Computed values

Crystal & Symmetry & System & Functional & Remark & Result \\
\hline
Li$_{4}$Cr$_{3}$NiO$_{8}$ & R$\bar{3}$m & - & PBEsol & not the ground state; doubtful & total magnetic moment per atom 0.6 μ_B/atom \\
CaHBr (calcium hydride bromide) & P6$_{3}$/mmc & lattice parameters set to CaHI values & PBE & - & mean nearest-neighbour distance 2.674 angstrom; ⟨d$_{NN}$⟩ (Br site, 12-fold coordination) 3.346 angstrom \\
Pt$_{2}$TaSi & Pmc2$_{1}$ & uniaxially strained by +1.5% along [001], zero transverse strain & r²SCAN & - & density of states within about 0.2 eV of the Fermi energy 0.462 states/eV per atom \\
ordered GaSe$_{0.5}$S$_{0.5}$ & R3m & - & LDA & - & volume per atom 22 Å^3/atom \\
W$_{2}$CoNiSi$_{8}$ & P2/m & - & PBE & - & volume per atom 14 Å^3/atom \\
NaSb & P4/mmm & on the lattice of NaPb & PBE & without LO-TO splitting & top zone-centre optical mode 136 cm^-1 \\
VSnSe$_{4}$ & - & 2D sheet, -1% in-plane uniaxial strain perpendicular to the shortest lattice vector & r²SCAN & doubtful & total magnetic moment per atom 0.2 μ_B/atom \\
CdO (cadmium(II) oxide) & - & 2D sheet, lattice parameters set to SnO values & PBEsol & - & electron affinity χ 5.0 eV \\
SnGe3O8 & Cmmm & +1.2% uniaxial strain along [010] & revPBE+D3(BJ) & - & hole conductivity effective mass (directional harmonic mean) 1.488 m_e \\
WNi & P4/mmm & -2.4% (001) biaxial strain & PBEsol & - & minimum optical phonon frequency ω$_{min}$ at the Γ point (imaginary modes negative) 176.1 cm^-1 \\
FeHI & P6$_{3}$/mmc & - & LDA & not the ground state & density of states within about 0.2 eV of the Fermi energy 0.920 states/eV per atom; near-E$_{F}$ spin polarization -71.38 %; largest on-site spin moment 2.201 Bohr magnetons \\
Sc3InN4 & Pm-3m & at 5 GPa & LDA & - & volume per atom 11 Å^3/atom \\
ZrTa2C3 & P-3m1 & - & PBEsol & - & density of states within about 0.2 eV of the Fermi energy 0.285 states/eV per atom; free-carrier plasma energy averaged over all directions 6.296 eV; intraband plasma frequency ω$_{p}$ (E ∥ ab) 6.259 eV; unscreened plasma frequency along c 6.371 eV; ρ × λ (directional average) 9.954 10⁻¹⁶ Ω m²; (ρλ)_ab 10.07 10⁻¹⁶ Ω m² \\
GaAs (gallium(III) arsenide) & P6$_{3}$/mmc & at a pressure of 4 GPa & PBEsol & - & density of states at the Fermi level 0.385 states/eV per atom; ⟨v$_{F}$⟩ 8.903 10⁵ m/s \\
LiSbO2 & R-3m & - & PBE & - & average electron effective mass 0.38 m_e \\
ordered Ga$_{0.5}$Al$_{0.5}$P & P3m1 & lattice parameters set to GaAlAs$_{2}$ values & PET-MAD-S 1.6+D3(BJ) (machine-learned potential) & - & elastic stiffness coefficient c$_{44}$ 38.51 GPa; polycrystalline Poisson's ratio ν (Hill average) 0.164; polycrystalline longitudinal elastic wave velocity v$_{l}$ 6.197 km/s; transverse wave speed c$_{T}$ in a polycrystalline solid 3.930 km/s; elastic-constant Debye temperature T$_{D}$ 455.5 K \\